DFT results

monoclinic ZrO2 (space group P21/c), Ga atom occupying a Zr lattice site next to a La atom occupying a Zr lattice site, charge -1, spin 1/2, about C1 symmetry, nucleus: Zr with 7 O at 2.03 to 2.37 Å, 2.14 Å from the atom with the most spin; HSE06 (remark: this charge is never the stable one); C_Q(⁹¹Zr): -40.3 MHz; asymmetry parameter η: 0.33; local spin population from Voronoi analysis: -0.019 electrons; PAW-sphere s spin population of the atom: -0.003 electrons; p-orbital spin population in the atom's PAW sphere: -0.001 electrons; d-orbital spin population in the atom's PAW sphere: -0.015 electrons